## indium metaphosphate in Cc, #9
HSE06 results
a-axis lattice thermal conductivity at 300 K (BTE, HSE06): 1.47 W/mK
b-axis lattice thermal conductivity at 300 K (HSE06, phonon BTE): 1.26 W/mK
c-axis lattice thermal conductivity at 300 K from the Boltzmann transport equation with HSE06: 1.49 W/mK
mean free path above which phonons carry half of the heat at 300 K (Boltzmann transport, HSE06): 15.5 nm
mean phonon thermal conductivity κ_ph at 300 K for isotopically pure material (Boltzmann transport, HSE06): 1.34 W/mK
fractional four-phonon scattering rate Γ_4/Γ_tot of heat-carrying phonons at 300 K from the HSE06 Boltzmann transport equation (BTE): 38.1 %

## Ga₄GeSb₂Se in I4̄2m, #121
HSE06 results
a-axis lattice thermal conductivity at 300 K (BTE, HSE06): 8.59 W/mK
b-axis lattice thermal conductivity at 300 K (HSE06, phonon BTE): 8.59 W/mK
c-axis lattice thermal conductivity at 300 K from the Boltzmann transport equation with HSE06: 7.47 W/mK
mean free path above which phonons carry half of the heat at 300 K (Boltzmann transport, HSE06): 84.2 nm
mean phonon thermal conductivity κ_ph at 300 K for isotopically pure material (Boltzmann transport, HSE06): 8.34 W/mK
fractional four-phonon scattering rate Γ_4/Γ_tot of heat-carrying phonons at 300 K from the HSE06 Boltzmann transport equation (BTE): 9.4 %